First-principles data

formula & case & theory & remark & result \\
\hline
amorphous SiO$_{2}$ with 4.1 OH per 100 Å² of surface & reaction O-H* + MoO2Cl2 → O-MoO2Cl* + HCl at a full inhibitor layer of pinacolborane (bound by HBpin + H* → BC6H12O2* + H2; 2.8 per nm²), 1.45 nm² supercell, gas pressure 10 Pa & transition-state theory on HSE06-D3(BJ)//r²SCAN+rVV10 & not checked against measurements; one patch of a glass that a learned potential made; the reference layer relaxed to a lower form; the slab has a lower form; with estimated vibrations & Arrhenius activation energy of the reaction from the adsorbed state (400 °C) 1.76 eV; log10 of the rate constant of the reaction from the adsorbed state in s⁻¹ (400 °C) -0.9; log10 of the reverse rate constant in s⁻¹ (400 °C) 11.7; log10 of the reaction probability per collision (400 °C) -14.3 \\
bare Ru(0001) surface & reaction Hf(OtBu)4 → C16H35HfO4* + H* (by C-H scission; Hf(OtBu)4 = tetrakis(tert-butoxo)hafnium) at a full inhibitor layer of butanethiol (bound by BuSH → C4H9S* + ½ H2; 5.7 per nm²), less one molecule per cell,, 1.57 nm² supercell, gas pressure 10 Pa & transition-state theory on optB88-vdW//r²SCAN+rVV10 & not checked against measurements; with estimated vibrations & Arrhenius activation energy of the reaction from the adsorbed state (250 °C) 1.94 eV; log10 of the rate constant of the reaction from the adsorbed state in s⁻¹ (250 °C) -7.3; log10 of the reverse rate constant in s⁻¹ (250 °C) 9.7; log10 of the reaction probability per collision (250 °C) -18.2 \\